{"compound": "α-cristobalite SiO2(101) with 4.9 Q³ silanols/nm²", "system": "surface O atom (bonded to Si, and to Hf of the adsorbate; 0.4 Å below the adsorbate-free surface's top heavy atom) beside the adsorbed product of the step O-Hf(NEtMe)3* + H2O2 → O-Hf(NEtMe)2(OOH)* + HNEtMe (earlier: Hf(NEtMe)4 binds at O-H and loses NEtMe as HNEtMe), surface coverage 0.61 nm⁻²", "method": "r2SCAN ΔSCF on r2SCAN+rVV10 geometries", "remark": "its lab check passed, but had no case like this; the product may have lower forms", "oxygen 1s ionisation energy referred to the adsorbate-free surface's vacuum level after calibration against a single measured line [eV]": 536.30, "ΔBE(O 1s) vs. the substrate peak [eV]": -1.67, "initial-state contribution to the substrate-referenced oxygen 1s binding-energy shift [eV]": -1.03, "screening component of the substrate-referenced oxygen 1s binding-energy shift [eV]": -0.64}
{"compound": "hydroxylated m-HfO2(-111) slab with 2.3 singly coordinated and 2.3 bridge-bonded OH groups per nm² of surface", "system": "surface O atom (bonded to H and Hf, and to Si of the adsorbate; donating an H bond to Cl; 0.1 Å above the adsorbate-free surface's top heavy atom) beside reacted SiH3Cl (split into SiH3 (on Hf and O) and Cl (on Hf)), surface coverage 0.76 nm⁻²", "method": "r2SCAN ΔSCF on r2SCAN+rVV10 geometries", "remark": "its lab check passed, but had no case like this; other products may be lower", "oxygen 1s ionisation energy referred to the adsorbate-free surface's vacuum level after calibration against a single measured line [eV]": 537.73, "ΔBE(O 1s) vs. the substrate peak [eV]": 2.53, "initial-state contribution to the substrate-referenced oxygen 1s binding-energy shift [eV]": 1.41, "screening component of the substrate-referenced oxygen 1s binding-energy shift [eV]": 1.12}
{"compound": "OH-terminated amorphous Al2O3 (7.2 OH nm⁻²)", "system": "surface O atom (bonded to H and Al, and to Si of the adsorbate; 0.2 Å below the adsorbate-free surface's top heavy atom) beside intact adsorbed SiF2, surface coverage 0.90 nm⁻²", "method": "HSE06 ΔSCF on r2SCAN+rVV10 geometries", "remark": "its lab check passed, but had no case like this; one small patch, and a learned potential made the glass; the surface is metastable, as it has a lower form; a bond of the surface opens", "oxygen 1s ionisation energy referred to the adsorbate-free surface's vacuum level after calibration against a single measured line [eV]": 538.36, "ΔBE(O 1s) vs. the substrate peak [eV]": 2.37}